First-principles data

SrMg2Bi2(10-11)/CaMg2Bi2(10-11) by r²SCAN+rVV10 => work of separation 1.02 J/m², shortest distance across 2.91 Å, interface dipole -0.194 eV
P63/mmc GaSe(0001) on Pmn21 Cu2HgSiS4(010) by r²SCAN+rVV10 => work of separation 0.273 J/m², shortest distance across 3.49 Å, interface dipole -0.115 eV